{"compound": "Au3MgSr3", "space_group": "#12", "method": "r2SCAN meta-GGA", "magnetization M [μB/atom]": 0.0}